Q: What does HSE give for O_i near Al₂O₃/As-terminated In₀.₅Ga₀.₅As(001) (3.1 Å into the In0.5Ga0.5As from interface 1, the upper As-terminated (001) face of In0.5Ga0.5As against Al2O3, bonded to 1 As + 1 Ga at charge 0, bonded to 1 Al + 1 Ga at charge -2) (remark: one site in one model; one charge is only metastable; its depth differs with its charge; this method missed its lab check)?
A: The transition level above valence band of In0.5Ga0.5As (0/-2) is 0.62 eV, the transition level below conduction band of In0.5Ga0.5As (0/-2) is -0.10 eV, the transition level above valence band of amorphous Al2O3 (0/-2) is 4.69 eV and the transition level below conduction band of amorphous Al2O3 (0/-2) is 0.75 eV.

Q: What does TASK give for As on Ga's site near the interface of pseudomorphic In0.5Ga0.5As on InP(001) (2.3 Å into the In0.5Ga0.5As from interface 1, at a site bonded to 4 As) (remark: one site in one model; the same calculation in HSE06 missed its lab check)?
A: The transition level above valence band of In0.5Ga0.5As (+2/+1) is 0.10 eV and the transition level above valence band of In0.5Ga0.5As (+1/0) is 0.43 eV.

Task: estimate the r²SCAN result for V_As near the interface of coherently strained In₀.₅Al₀.₅As on In₀.₅Ga₀.₅As(001) (6.6 angstroms inside the In₀.₅Ga₀.₅As from interface 1, at a site with 2 Ga and 2 In bonds) (remark: one site in one model; one charge is only metastable; the defect moves or rebonds away from this site; not converged with the cell's size; the same calculation in HSE06 missed its lab check).
Answer: transition level above valence band of In0.5Ga0.5As (-1/-3) 0.82 eV and transition level above valence band of In0.5Ga0.5As (-2/-3) 0.76 eV